First-principles data

Within r²SCAN, CaAs$_{4}$ [#14] is found to have an E$_{f}$ of -0.5 eV atom⁻¹. Within HSE, BaSrCuAsO [Cm] is found to have an E$_{f}$ of -1.5 eV atom⁻¹. Within GGA-PBEsol, Cu6Pd2BiSb [P-6m2] is found to have an E$_{f}$ of 0.2 eV atom⁻¹. Ca3SeO6 [R-3] was studied in LAK, where its E$_{f}$ equals -2.4 eV atom⁻¹. Within GGA-PBEsol, CaCoS$_{2}$O$_{8}$ [#12] is found to have an E$_{f}$ of -1.8 eV atom⁻¹. Nb2Sn3Te10 [P-3m1] was studied in r2SCAN+rVV10, where its E$_{f}$ equals -0.2 eV atom⁻¹. Within HSE, Al$_{2}$In$_{2}$NPAs$_{2}$ [#39] (remark: doubtful: it includes the strain energy of another functional's geometry) is found to have an E$_{f}$ of -0.4 eV atom⁻¹. MnFe$_{3}$B$_{4}$ [#15] was studied in GGA-PBEsol, where its E$_{f}$ equals -0.5 eV atom⁻¹. Within r²SCAN, TiNbSb [I4mm] is found to have an E$_{f}$ of -0.4 eV atom⁻¹. Within GGA-PBEsol, UCuBi2 [P4/nmm] (remark: not the ground state) is found to have an E$_{f}$ of 0.1 eV atom⁻¹. NiAgPd$_{2}$In$_{2}$ [#156] was studied in BLYP, where its E$_{f}$ equals -0.2 eV atom⁻¹. stannite Cu$_{2}$ZnGeTe$_{4}$ was studied in HSE (remark: doubtful: it includes the strain energy of another functional's geometry), where its E$_{f}$ equals -0.3 eV atom⁻¹. Lu2Pt3PdGa2 [P3m1] was studied in HSE (remark: doubtful: it includes the strain energy of another functional's geometry), where its E$_{f}$ equals -1.2 eV atom⁻¹. LaSi$_{4}$C$_{4}$ [#187] was studied in HSE (remark: doubtful: it includes the strain energy of another functional's geometry), where its E$_{f}$ equals 0.2 eV atom⁻¹. Within GGA-PBEsol, Ba2BiNbO6 [C2/m] is found to have an E$_{f}$ of -2.6 eV atom⁻¹. LaMn$_{2}$SiGeC [#99] was studied in PET-OMat-S (machine-learned potential), where its E$_{f}$ equals -0.4 eV atom⁻¹. Within GGA-PBEsol, Ba$_{3}$La$_{6}$CoCu$_{2}$ [#162] is found to have an E$_{f}$ of 0.1 eV atom⁻¹. Within LDA, ZrSnPt$_{3}$Se$_{10}$ [#156] (remark: doubtful: it includes the strain energy of another functional's geometry) is found to have an E$_{f}$ of -0.6 eV atom⁻¹. Within SOGGA, Mn$_{6}$Al$_{5}$Ge [#65] (remark: doubtful: it includes the strain energy of another functional's geometry) is found to have an E$_{f}$ of -0.2 eV atom⁻¹. WSiSe [#129] was studied in PET-MAD-S 1.6 (machine-learned potential) (remark: doubtful: it includes the strain energy of another functional's geometry), where its E$_{f}$ equals -0.1 eV atom⁻¹. Within GGA-PBEsol, NaTi$_{2}$PbO$_{6}$ [#15] is found to have an E$_{f}$ of -2.4 eV atom⁻¹. Ba$_{2}$CoZnSe$_{6}$ [#225] was studied in SOGGA11, where its E$_{f}$ equals -0.7 eV atom⁻¹. Within PET-OMat-S (machine-learned potential), NaLiNb$_{2}$S$_{4}$ [#164] is found to have an E$_{f}$ of -1.3 eV atom⁻¹. Within r²SCAN, C6H12N2O8 [P-1] (remark: doubtful: it includes the strain energy of another functional's geometry) is found to have an E$_{f}$ of -0.8 eV atom⁻¹.